{"formula": "Y6AsSb5 (010)", "sg": "C2/m", "case": "6.4 Å film", "xc": "r2SCAN", "DOS near EF (about ±0.2 eV) [states/eV per atom]": 0.393}
{"formula": "YAu3Ga2 (100)", "sg": "C2/m", "case": "7.6 Å film", "xc": "HSE06", "DOS near EF (about ±0.2 eV) [states/eV per atom]": 0.428}
{"formula": "Pt2NiSi4 (10-11)", "sg": "R-3m", "case": "9.7 Å film", "xc": "WC", "DOS near EF (about ±0.2 eV) [states/eV per atom]": 0.407}
{"formula": "Nb5AlSn2 (101)", "sg": "I4/mcm", "case": "11.6 Å film", "xc": "r2SCAN+SOC", "DOS near EF (about ±0.2 eV) [states/eV per atom]": 0.668}
{"formula": "HfMoGe (001)", "sg": "Pnma", "case": "12.4 Å film", "xc": "HISS+SOC", "DOS near EF (about ±0.2 eV) [states/eV per atom]": 0.404}
{"formula": "Ti3W (001)", "sg": "Cmcm", "case": "6.6 Å film", "xc": "HSE06", "DOS near EF (about ±0.2 eV) [states/eV per atom]": 1.065}
{"formula": "Ca5AuZn4 (110)", "sg": "P4/mmm", "case": "7.6 Å film", "xc": "SG4", "DOS near EF (about ±0.2 eV) [states/eV per atom]": 0.813}
{"formula": "Ag3SeF2 (010)", "sg": "Immm", "case": "7.7 Å film", "xc": "LDA", "DOS near EF (about ±0.2 eV) [states/eV per atom]": 0.268}
{"formula": "VCo4Al5 (110)", "sg": "P4/mmm", "case": "4.0 Å film", "xc": "r2SCAN", "DOS near EF (about ±0.2 eV) [states/eV per atom]": 0.819}
{"formula": "Pd4Au3Sn2", "sg": "C2/m", "case": "(001) surface, 8.4 Å film", "xc": "optPBE-vdW", "DOS near EF (about ±0.2 eV) [states/eV per atom]": 0.468}
{"formula": "TaPtSe2Te2", "sg": "Pm", "case": "nanosheet, 2 layers", "xc": "r2SCAN", "remark": "doubtful: the average over energy may be far from the value at the Fermi level itself, and can even change the other way", "DOS near EF (about ±0.2 eV) [states/eV per atom]": 0.535}
{"formula": "AuSn2Sb", "sg": "R3m", "case": "(11-20) surface, 6.2 Å film", "xc": "BEEF-vdW", "remark": "doubtful", "DOS near EF (about ±0.2 eV) [states/eV per atom]": 0.422}
{"formula": "Ru3Pt2Ni (010)", "sg": "Cm", "case": "4.1 Å film", "xc": "PBEsol", "DOS near EF (about ±0.2 eV) [states/eV per atom]": 1.727, "spin polarization ratio near the Fermi energy [%]": -2.72, "maximum local spin moment [μ_B]": 0.650}
{"formula": "MgLaAgIn (110)", "sg": "F-43m", "case": "10.3 Å film", "xc": "PBEsol", "remark": "doubtful", "DOS near EF (about ±0.2 eV) [states/eV per atom]": 0.660}
{"formula": "TaMo3 (110)", "sg": "Fm-3m", "case": "13.4 Å film", "xc": "HSE06", "remark": "doubtful", "DOS near EF (about ±0.2 eV) [states/eV per atom]": 0.500}
{"formula": "Ag3Sn", "case": "(0001) film, about 7 Å thick, with Pb for the outermost Sn", "xc": "PBEsol", "remark": "doubtful", "DOS near EF (about ±0.2 eV) [states/eV per atom]": 0.425}
{"formula": "SmScSi (100)", "sg": "I4/mmm", "case": "4.2 Å film", "xc": "r2SCAN", "DOS near EF (about ±0.2 eV) [states/eV per atom]": 1.541, "spin polarization ratio near the Fermi energy [%]": 78.56, "maximum local spin moment [μ_B]": 5.717}
{"formula": "α-RhBi2 (001)", "case": "6.2 Å film", "xc": "mBEEF", "DOS near EF (about ±0.2 eV) [states/eV per atom]": 0.406}
{"formula": "NbNiB2 (001)", "sg": "Pnma", "case": "12.2 Å film", "xc": "HSE06", "DOS near EF (about ±0.2 eV) [states/eV per atom]": 0.365}
{"formula": "Y4RuPt3", "sg": "P4/mmm", "case": "(110) surface, 7.3 Å film", "xc": "optPBE-vdW", "remark": "doubtful", "DOS near EF (about ±0.2 eV) [states/eV per atom]": 0.775}
{"formula": "Hf2ZrNbN4 (11-20)", "sg": "P-6m2", "case": "6.2 Å film", "xc": "PBEsol", "DOS near EF (about ±0.2 eV) [states/eV per atom]": 0.523}
{"formula": "MgScCu2Ga2 (11-20)", "sg": "P-3m1", "case": "8.5 Å film", "xc": "PBEsol", "DOS near EF (about ±0.2 eV) [states/eV per atom]": 0.502}
{"formula": "UWC2 (010)", "sg": "Pnma", "case": "8.0 Å film", "xc": "PBEsol+SOC", "DOS near EF (about ±0.2 eV) [states/eV per atom]": 1.603}
{"formula": "FeSb2 (010)", "sg": "Pnnm", "case": "16.1 Å film", "xc": "r2SCAN+rVV10", "DOS near EF (about ±0.2 eV) [states/eV per atom]": 0.543, "spin polarization ratio near the Fermi energy [%]": -30.87, "maximum local spin moment [μ_B]": 2.406}
{"formula": "CaLa4Zn5", "sg": "P4/mmm", "xc": "BLYP", "DOS near EF (about ±0.2 eV) [states/eV per atom]": 0.908}
{"formula": "ScAl2", "sg": "P6/mmm", "case": "(11-20) surface, 11.1 Å film", "xc": "LDA", "remark": "doubtful", "DOS near EF (about ±0.2 eV) [states/eV per atom]": 0.572}
{"formula": "Ni3InAl2", "case": "(110)-oriented film, about 8 Å thick (on the ordered crystal's own axes)", "xc": "PBEsol", "DOS near EF (about ±0.2 eV) [states/eV per atom]": 0.491}
{"formula": "La6Co2Pd (11-20)", "sg": "P-31m", "case": "13.9 Å film", "xc": "PBEsol", "DOS near EF (about ±0.2 eV) [states/eV per atom]": 1.170}
{"formula": "W2Mo8Cr", "sg": "C2/m", "case": "(100) surface, 7.6 Å film", "xc": "PBEsol", "DOS near EF (about ±0.2 eV) [states/eV per atom]": 0.976}
{"formula": "Ti2Te (101)", "sg": "I4/mmm", "case": "13.0 Å film", "xc": "HSE06", "DOS near EF (about ±0.2 eV) [states/eV per atom]": 0.694}
{"formula": "V3Cr4 (11-20)", "sg": "R3m", "case": "10.1 Å film", "xc": "PBEsol", "DOS near EF (about ±0.2 eV) [states/eV per atom]": 0.929}
{"formula": "TaRh6Pt5 (010)", "sg": "Cmmm", "case": "5.8 Å film", "xc": "HSE06", "DOS near EF (about ±0.2 eV) [states/eV per atom]": 0.792}